Sr₃La₄O₉ (strontium lanthanum oxide) (R3) / hybrid DFT (HSE06) / theoretical band gap: 4.6 eV
intermetallic Sc₃Ag₄Al₄ (Immm) / DFT (r2SCAN) / ρ: 5.54 g/cc / energy relative to the most stable decomposition products: 36 meV per atom / cohesive energy: 3.79 eV/atom / electronic density of states at the Fermi level N(E_F): 0.51 per eV per atom
Al₁₆Ga₈In₇CuO₄₈ (C2) / DFT (r2SCAN) (remark: the magnetic order is undecided) / largest atom-resolved magnetic moment: 0.96 μ_B / saturation magnetisation μ_0M_s: 0.03 T / energy gain of the FM state over the most stable alternative spin configuration: 0.0 meV per magnetic atom
CaFe2O4-type In₂SrO₄ / DFT (r2SCAN) / ρ: 6.81 g/cc / energy relative to the most stable decomposition products: -65 meV per atom / cohesive energy: 4.81 eV/atom
Cs₂NiO₂ (cesium nickel oxide) (I4/mmm) / r²SCAN+U+rVV10 / mean atomic volume: 25 Å³/atom
SrAs₃ (strontium arsenide) (C2/m) / hybrid DFT (HSE06) / theoretical minimum direct energy gap: 0.65 eV / theoretical band-gap energy (incl. SOC): 0.46 eV / ρ: 5.05 g/cc / energy relative to the most stable decomposition products: 19 meV per atom
CsPrMnTe₃ (cesium praseodymium manganese telluride) (Cmcm) / r²SCAN+rVV10 (remark: 4f moments left out) / net magnetic moment μ: 0.0 Bohr magnetons per atom
TiV₂C (titanium vanadium carbide) (Cmcm) / DFT (r2SCAN) / ρ: 5.86 g/cc / energy relative to the most stable decomposition products: 84 meV per atom / cohesive energy: 5.83 eV/atom / electronic density of states at the Fermi level N(E_F): 0.69 per eV per atom
ordered Ga₀.₂Al₀.₈As (Imm2), neutral aluminum-site vacancy / DFT (r2SCAN) / ΔM_tot per vacancy: 2.88 μ_B
SiAsS (P1̄) / hybrid DFT (HSE06) / theoretical minimum direct energy gap: 2.53 eV
PrNi2Bi2 (P4/nmm), (102) surface, no spin / DFT (r2SCAN) / E_surf: 0.8 J/m^2
HgN₃ (mercury nitride) (P2₁/c) / hybrid DFT (HSE06) / theoretical minimum direct energy gap: 3.14 eV / theoretical band-gap energy (incl. SOC): 3.02 eV
TiVN (P4/nmm), (001) surface, slab: large / RPBE / energy of fluorine adsorption with the revised Perdew–Burke–Ernzerhof (RPBE) functional: -0.988 eV
MgTa₂N₃ (magnesium tantalum nitride) (P6₃/mcm), sulfur dissolved at low concentration / DFT (r2SCAN) / N-site substitutional solution enthalpy of S: 1.13 eV / enthalpy of solution of S substituting for N at the solubility limit: 4.15 eV / relaxation volume of S on the N site: 10.9 Å^3
TlY₃N₂ (thallium yttrium nitride) (P6₃/mmc) / hybrid DFT (HSE06) / ρ: 7.33 g/cc / energy relative to the most stable decomposition products: 19 meV per atom
Th2Al (I4/mcm) / DFT (r2SCAN) / compression modulus: 69 GPa
GeSe₁₅O₃₂ (Cm) / HSE06+D3 / theoretical band gap: 4.2 eV
intermetallic Ta₂Cu (I4/mmm), (0 0 1) facet / DFT (r2SCAN) / E_surf: 2.4 J/m^2
LuAuO₂ (lutetium gold oxide) (R3̄m) / DFT (r2SCAN) / formation energy: -2.4 eV/atom
CaGd₇Ni₈O₁₆ (calcium gadolinium nickel oxide) (P1̄) / hybrid DFT (HSE06) / mean atomic volume: 16 Å³/atom
GdBiBr₆ (gadolinium bismuth bromide) (C2) / r²SCAN+rVV10 / mean atomic volume: 35 Å³/atom
La2Ni3IrSi4 (P4mm) / DFT (r2SCAN) / mean atomic volume: 17 Å³/atom
La3Au4 (R-3), (14-50) surface / the study of adsorption in HSE06+D4 (starting from r²SCAN's structures) / energy change on oxygen adsorption using the HSE06 hybrid functional with Grimme's D4 dispersion: -2.31 eV
Zr₅Sn₃O (zirconium tin oxide) (P6₃/mcm) / r²SCAN+rVV10 / modulus of rigidity: 71 GPa / E: 181 GPa